First-principles data

orthorhombic SrY₂CrN₄ (space group Cmcm, orthorhombic); r2SCAN meta-GGA; d_NN(Cr–N) 1.80 angstrom; d_NN(Y–N) 2.32 angstrom; d_NN(Sr–N) 2.82 angstrom
Ca2Sb2O2Se3 (space group C2/m); r2SCAN meta-GGA; d_NN(Sb–O) 1.98 angstrom; d_NN(Ca–O) 2.33 angstrom; d_NN(Sb–Se) 2.80 angstrom
monoclinic Li₃RhNp₂Se₆ (space group C2/m, monoclinic); r2SCAN meta-GGA; d_NN(Rh–Se) 2.57 angstrom; d_NN(Li–Se) 2.62 angstrom; d_NN(Np–Se) 2.88 angstrom
orthorhombic CaHf(PO₄)₂ (space group Pnma, orthorhombic); r2SCAN meta-GGA; d_NN(P–O) 1.51 angstrom; d_NN(Hf–O) 2.03 angstrom; d_NN(Ca–O) 2.25 angstrom
FeNiPt (space group C2); r2SCAN meta-GGA; d_NN(Fe–Ni) 2.53 angstrom; d_NN(Fe–Pt) 2.58 angstrom; d_NN(Ni–Pt) 2.58 angstrom
monoclinic La₆GaTe₅ (space group C2/m, monoclinic); r²SCAN+rVV10; d_NN(La–Ga) 3.07 angstrom; d_NN(La–Te) 3.23 angstrom
Nb6Mo5Cu (space group Immm); r2SCAN meta-GGA; d_NN(Nb–Mo) 2.75 angstrom; d_NN(Nb–Cu) 2.79 angstrom
triclinic BaAsSe₂F (space group P1̄, triclinic); r²SCAN+rVV10; d_NN(As–Se) 2.34 angstrom; d_NN(Ba–F) 2.65 angstrom
rhombohedral HfTi₄S₈ (space group R3̄m, rhombohedral); r2SCAN meta-GGA; d_NN(Ti–S) 2.42 angstrom; d_NN(Hf–S) 2.51 angstrom
C15H12N2O2 (space group P-1); r²SCAN+rVV10; d_NN(C–H) 1.08 angstrom; d_NN(C–O) 1.21 angstrom; d_NN(C–N) 1.33 angstrom; C–C nearest-neighbor distance 1.38 angstrom
orthorhombic Tb₅Ni₂In₄ (space group Pbam, orthorhombic); r2SCAN meta-GGA; d_NN(Tb–Ni) 2.75 angstrom; d_NN(Ni–In) 2.83 angstrom; d_NN(Tb–In) 3.16 angstrom
orthorhombic Zr₄BBr₆ (space group Pbam, orthorhombic); r²SCAN+rVV10; d_NN(Zr–B) 2.28 angstrom; d_NN(Zr–Br) 2.74 angstrom
triclinic CdZn₂(PO₄)₂ (space group P1̄, triclinic); r2SCAN meta-GGA; d_NN(P–O) 1.53 angstrom; d_NN(Zn–O) 1.99 angstrom; d_NN(Cd–O) 2.18 angstrom
orthorhombic CsGeF₅ (space group Imma, orthorhombic); r2SCAN meta-GGA; d_NN(Ge–F) 1.76 angstrom; d_NN(Cs–F) 3.02 angstrom
KTlCdCl6 (space group P312); r²SCAN+rVV10; d_NN(Tl–Cl) 2.61 angstrom; d_NN(Cd–Cl) 2.63 angstrom; d_NN(K–Cl) 3.08 angstrom
triclinic Gd₃AgO₆ (space group P1̄, triclinic); r2SCAN meta-GGA; d_NN(Ag–O) 2.00 angstrom; d_NN(Gd–O) 2.25 angstrom
MnI2Br5 (space group I4); r²SCAN+rVV10; d_NN(Mn–Br) 2.40 angstrom; d_NN(I–Br) 2.69 angstrom
orthorhombic K₂PtTeS (space group Imm2, orthorhombic); r²SCAN+rVV10; d_NN(Pt–S) 2.41 angstrom; d_NN(Pt–Te) 2.61 angstrom; d_NN(K–S) 3.26 angstrom
CsK2Ga9 (space group I-4m2); r2SCAN meta-GGA; Ga–Ga nearest-neighbor distance 2.44 angstrom; d_NN(Cs–Ga) 3.62 angstrom; d_NN(K–Ga) 3.66 angstrom
Tl2SeOF4 (space group Cmcm); r²SCAN+rVV10; d_NN(Se–O) 1.62 angstrom; d_NN(Se–F) 1.99 angstrom; d_NN(Tl–F) 2.70 angstrom
tetragonal Pd₂SeS (space group P4̄m2, tetragonal); r2SCAN meta-GGA; d_NN(Pd–S) 2.35 angstrom; d_NN(Pd–Se) 2.43 angstrom
rhombohedral BaAcSbTe (space group R3m, rhombohedral); r²SCAN+rVV10; d_NN(Ac–Sb) 3.32 angstrom; d_NN(Ac–Te) 3.45 angstrom; d_NN(Ba–Sb) 3.49 angstrom
hexagonal Y₄AuC₂Bi (space group P6̄m2, hexagonal); r2SCAN meta-GGA; d_NN(Y–C) 2.47 angstrom; d_NN(Y–Au) 3.03 angstrom; d_NN(Y–Bi) 3.36 angstrom
trigonal AgAl₅ (space group P3̄m1, trigonal); r2SCAN meta-GGA; Al–Al nearest-neighbor distance 2.80 angstrom; d_NN(Ag–Al) 2.81 angstrom